First-principles data

## Cu$_{3}$TaTe$_{2}$Se$_{2}$ in Cmm2, temperature: 600, bands: hse06, doping: 19
r2SCAN's bands fitted to HSE06's (with spin-orbit coupling) results
band gap of the bands used, in HSE06 with spin-orbit coupling, negative for an overlap: 1.73 eV